{"formula": "beryllium- and titanium-codoped wurtzite AlN, with 16.7% and 16.7% of cation sites occupied, respectively", "case": "zero pressure, single Al32Be8Ti8N48 SQS realization, uniform (no nucleation or domain walls) switching through the layered hexagonal structure", "xc": "r2SCAN+rVV10", "remark": "not checked against measurements", "transition-state energy for polarization switching, relative to the initial polar state [meV per formula unit]": 136.6, "energy of the switched state relative to the initial state, with the dopant sites unchanged [meV per formula unit]": -0.4, "ferroelectric polarization P_s along c, half of the total reversal 2P_s [μC/cm²]": 129.0}
{"formula": "calcium- and titanium-codoped wurtzite AlN, with 8.33% and 8.33% of cation sites occupied, respectively", "case": "Al40Ca4Ti4N48 SQS (one configuration), (0001) film strained biaxially by +2%, homogeneous +P to -P or reverse switching through the layered hexagonal structure", "xc": "LDA", "remark": "not checked against measurements", "transition-state energy for polarization switching, relative to the initial polar state [meV per formula unit]": 189.1, "energy of the switched state relative to the initial state, with the dopant sites unchanged [meV per formula unit]": 14.5, "ferroelectric polarization P_s along c, half of the total reversal 2P_s [μC/cm²]": 116.1}
{"formula": "magnesium- and titanium-codoped wurtzite AlN, with 16.7% and 16.7% of cation sites occupied, respectively", "case": "Al32Mg8Ti8N48 SQS (one configuration), (0001) film strained biaxially by -3%, homogeneous +P to -P or reverse switching through the layered hexagonal structure", "xc": "r2SCAN+rVV10", "remark": "not checked against measurements", "transition-state energy for polarization switching, relative to the initial polar state [meV per formula unit]": 499.5, "energy of the switched state relative to the initial state, with the dopant sites unchanged [meV per formula unit]": -0.9, "ferroelectric polarization P_s along c, half of the total reversal 2P_s [μC/cm²]": 140.3}
{"formula": "ferroelectric orthorhombic (Pca2_1) Hf0.5Zr0.5O2 with 1.56% uncompensated oxygen vacancies (per O site)", "case": "(111) thin film, in-plane biaxial strain 0%, one Hf16Zr16O63 quasirandom supercell, homogeneous ferroelectric switching with the path passing through the tetragonal polymorph", "xc": "r2SCAN", "remark": "not checked against measurements", "transition-state energy for polarization switching, relative to the initial polar state [meV per formula unit]": 59.8, "energy of the switched state relative to the initial state, with the dopant sites unchanged [meV per formula unit]": -0.3, "ferroelectric polarization P_s along c, half of the total reversal 2P_s [μC/cm²]": 52.6}
{"formula": "wurtzite AlN:Hf with 6.25% cation-site substitution and 2.08% of cation sites vacant for charge compensation", "case": "(0001)-oriented film at +1% biaxial strain, single Al44Hf3N48 special quasirandom structure, lowest unconstrained polarization-switching path found for 48 formula units", "xc": "r2SCAN+rVV10", "remark": "not checked against measurements", "transition-state energy for polarization switching, relative to the initial polar state [meV per formula unit]": 77.1}
{"formula": "wurtzite Al0.75Sc0.25N with 8.33% of the anions replaced by As", "case": "zero pressure, single Al36Sc12N44As4 SQS realization, uniform (no nucleation or domain walls) switching through the layered hexagonal structure", "xc": "LDA", "remark": "not checked against measurements", "transition-state energy for polarization switching, relative to the initial polar state [meV per formula unit]": 188.8, "energy of the switched state relative to the initial state, with the dopant sites unchanged [meV per formula unit]": 30.1, "ferroelectric polarization P_s along c, half of the total reversal 2P_s [μC/cm²]": 104.0}
{"formula": "HfO2:Ti (Pca2₁, Ti on 12.5% of cation sites)", "case": "(111)-oriented film at +2% epitaxial strain, biaxial, one Hf28Ti4O64 special quasirandom structure, uniform switching in which polar layers become spacers and vice versa", "xc": "r2SCAN", "remark": "not checked against measurements", "transition-state energy for polarization switching, relative to the initial polar state [meV per formula unit]": 9.8, "energy of the switched state relative to the initial state, with the dopant sites unchanged [meV per formula unit]": -1.2, "ferroelectric polarization P_s along c, half of the total reversal 2P_s [μC/cm²]": 33.9}
{"formula": "polar orthorhombic ZrO2 (space group Pca2_1) with 6.25% of the cations replaced by Al and 6.25% by Ta", "case": "(001)-oriented film at 0% biaxial strain, single Zr28Al2Ta2O64 special quasirandom structure, lowest unconstrained polarization-switching path found for 32 formula units", "xc": "LDA", "remark": "not checked against measurements", "transition-state energy for polarization switching, relative to the initial polar state [meV per formula unit]": 22.3}
{"formula": "Hf0.5Zr0.5O2 (polar orthorhombic Pca2₁) doped with Er on 6.25% of the cation sublattice and charge-balanced by vacancies on 1.56% of O sites", "case": "(001)-oriented film at +2% epitaxial strain, biaxial, one Hf15Zr15Er2O63 special quasirandom structure, uniform switching in which polar layers become spacers and vice versa", "xc": "HSE06 on r2SCAN+rVV10 geometries", "remark": "not checked against measurements; the path passes a structure below both polar states; probably an upper bound; may be too low, as this method's own top may lie elsewhere", "transition-state energy for polarization switching, relative to the initial polar state [meV per formula unit]": 7.8}
{"formula": "Cd-doped wurtzite ZnS with Cd on 8.33% of cation sites", "case": "zero pressure, single Zn44Cd4S48 SQS realization, uniform (no nucleation or domain walls) switching through the layered hexagonal structure", "xc": "PBEsol", "remark": "not checked against measurements", "transition-state energy for polarization switching, relative to the initial polar state [meV per formula unit]": 327.2, "energy of the switched state relative to the initial state, with the dopant sites unchanged [meV per formula unit]": 0.0, "ferroelectric polarization P_s along c, half of the total reversal 2P_s [μC/cm²]": 63.4}
{"formula": "wurtzite GaN with Li on 2.08% of the cation sites and Si on 4.17% of the cation sites", "case": "stress-free, one quasi-random Ga45Si2LiN48 cell, uniform polarization reversal through the layered hexagonal structure", "xc": "LDA", "remark": "not checked against measurements", "transition-state energy for polarization switching, relative to the initial polar state [meV per formula unit]": 463.1, "energy of the switched state relative to the initial state, with the dopant sites unchanged [meV per formula unit]": -0.1, "ferroelectric polarization P_s along c, half of the total reversal 2P_s [μC/cm²]": 137.3}
{"formula": "polar orthorhombic ZrO2 (space group Pca2_1) with 3.12% of the cations replaced by Sr and 6.25% by Ta", "case": "zero external stress, single Zr29Ta2SrO64 SQS cell, lowest-lying free (unconstrained) switching path found, 32-f.u. cell", "xc": "LDA", "remark": "not checked against measurements", "transition-state energy for polarization switching, relative to the initial polar state [meV per formula unit]": 28.2}
{"formula": "polar orthorhombic HfO2 (space group Pca2_1) with 6.25% of the cations replaced by Al and 6.25% by V", "case": "zero external stress, single Hf28Al2V2O64 SQS cell, lowest-lying free (unconstrained) switching path found, 32-f.u. cell", "xc": "r2SCAN+rVV10", "remark": "not checked against measurements; the path passes a structure below both polar states", "transition-state energy for polarization switching, relative to the initial polar state [meV per formula unit]": 11.4}
{"formula": "polar orthorhombic Hf0.5Zr0.5O2 (space group Pca2_1) with 6.25% of the cations replaced by Ge and 6.25% by Ti", "case": "cell relaxed to zero stress, single Hf14Zr14Ge2Ti2O64 SQS, all units switched together through Pbcm, oxygen penetrating the cation planes", "xc": "LDA", "remark": "not checked against measurements", "transition-state energy for polarization switching, relative to the initial polar state [meV per formula unit]": 133.7, "energy of the switched state relative to the initial state, with the dopant sites unchanged [meV per formula unit]": 1.6, "ferroelectric polarization P_s along c, half of the total reversal 2P_s [μC/cm²]": 77.6}
{"formula": "sodium- and gallium-codoped wurtzite ZnO, with 4.17% and 4.17% of cation sites occupied, respectively", "case": "zero pressure, single Zn44Na2Ga2O48 SQS realization, uniform (no nucleation or domain walls) switching through the layered hexagonal structure", "xc": "r2SCAN+rVV10", "remark": "not checked against measurements", "transition-state energy for polarization switching, relative to the initial polar state [meV per formula unit]": 94.7, "energy of the switched state relative to the initial state, with the dopant sites unchanged [meV per formula unit]": 1.8, "ferroelectric polarization P_s along c, half of the total reversal 2P_s [μC/cm²]": 84.7}
{"formula": "Hf0.5Zr0.5O2 in the polar orthorhombic Pca2_1 structure with S substituted on 1.56% of the anion sites", "case": "zero pressure, single Hf16Zr16O63S SQS realization, uniform (no nucleation or domain walls) switching through the tetragonal phase", "xc": "PBEsol", "remark": "not checked against measurements", "transition-state energy for polarization switching, relative to the initial polar state [meV per formula unit]": 68.4, "energy of the switched state relative to the initial state, with the dopant sites unchanged [meV per formula unit]": 1.4, "ferroelectric polarization P_s along c, half of the total reversal 2P_s [μC/cm²]": 56.5}
{"formula": "strontium- and zirconium-codoped wurtzite AlN, with 4.17% and 4.17% of cation sites occupied, respectively", "case": "zero pressure, single Al44Sr2Zr2N48 SQS realization, uniform (no nucleation or domain walls) switching through the layered hexagonal structure", "xc": "LDA", "remark": "not checked against measurements", "transition-state energy for polarization switching, relative to the initial polar state [meV per formula unit]": 199.3, "energy of the switched state relative to the initial state, with the dopant sites unchanged [meV per formula unit]": 12.6, "ferroelectric polarization P_s along c, half of the total reversal 2P_s [μC/cm²]": 128.9}
{"formula": "Pca2_1 ZrO2:(Y,Gd) with 3.12% Y and 3.12% Gd on the cation sublattice and 1.56% charge-compensating V_O on the O sublattice", "case": "zero external stress, single Zr30YGdO63 SQS cell, lowest-lying free (unconstrained) switching path found, 32-f.u. cell", "xc": "r2SCAN+rVV10", "remark": "not checked against measurements", "transition-state energy for polarization switching, relative to the initial polar state [meV per formula unit]": 28.9}
{"formula": "ZrO2 (polar orthorhombic Pca2₁) doped with Nd on 6.25% of the cation sublattice and charge-balanced by vacancies on 1.56% of O sites", "case": "(111)-oriented film at +2% biaxial strain, single Zr30Nd2O63 special quasirandom structure, lowest unconstrained polarization-switching path found for 32 formula units", "xc": "PBEsol", "remark": "not checked against measurements; the saddle is unconfirmed; its saddle is one of uniform reversal", "transition-state energy for polarization switching, relative to the initial polar state [meV per formula unit]": 22.7}
{"formula": "polar orthorhombic Hf0.5Zr0.5O2 (space group Pca2_1) with 3.12% of the cations replaced by Ge and 3.12% by Ce", "case": "zero stress, single Hf15Zr15GeCeO64 SQS cell, homogeneous polarization switching with polar and spacer layers interchanged", "xc": "PBEsol", "remark": "not checked against measurements; another path to the same state is lower", "transition-state energy for polarization switching, relative to the initial polar state [meV per formula unit]": 77.8}
{"formula": "polar orthorhombic (Pca21) ZrO2 with La on 6.25% of the cation sites and compensating vacancies on 1.56% of the O sites", "case": "(111) film at +2% biaxial strain, one quasi-random Zr30La2O63 cell, uniform polarization reversal with oxygen crossing the cation planes, through Pbcm", "xc": "HSE06 on r2SCAN+rVV10 geometries", "remark": "not checked against measurements", "transition-state energy for polarization switching, relative to the initial polar state [meV per formula unit]": 162.1}
{"formula": "zinc- and silicon-codoped wurtzite AlN, with 16.7% and 16.7% of cation sites occupied, respectively", "case": "Al32Zn8Si8N48 SQS (one configuration), (0001) film strained biaxially by 0%, homogeneous +P to -P or reverse switching through the layered hexagonal structure", "xc": "LDA", "remark": "not checked against measurements", "transition-state energy for polarization switching, relative to the initial polar state [meV per formula unit]": 483.9, "energy of the switched state relative to the initial state, with the dopant sites unchanged [meV per formula unit]": 0.1, "ferroelectric polarization P_s along c, half of the total reversal 2P_s [μC/cm²]": 139.8}
{"formula": "polar orthorhombic (Pca21) ZrO2 with Er on 6.25% of the cation sites and compensating vacancies on 1.56% of the O sites", "case": "(111) film at -2% biaxial strain, one quasi-random Zr30Er2O63 cell, uniform polarization reversal with oxygen crossing the cation planes, through Pbcm", "xc": "r2SCAN+rVV10", "remark": "not checked against measurements", "transition-state energy for polarization switching, relative to the initial polar state [meV per formula unit]": 119.5, "energy of the switched state relative to the initial state, with the dopant sites unchanged [meV per formula unit]": 7.0, "ferroelectric polarization P_s along c, half of the total reversal 2P_s [μC/cm²]": 65.6, "out-of-plane spontaneous polarisation [μC/cm²]": 39.1}
{"formula": "wurtzite AlN with Ca on 8.33% of the cation sites and Zr on 8.33% of the cation sites", "case": "(0001) film at +2% biaxial strain, one quasi-random Al40Ca4Zr4N48 cell, uniform polarization reversal through the layered hexagonal structure", "xc": "r2SCAN+rVV10", "remark": "not checked against measurements", "transition-state energy for polarization switching, relative to the initial polar state [meV per formula unit]": 237.5, "energy of the switched state relative to the initial state, with the dopant sites unchanged [meV per formula unit]": 10.9, "ferroelectric polarization P_s along c, half of the total reversal 2P_s [μC/cm²]": 111.1}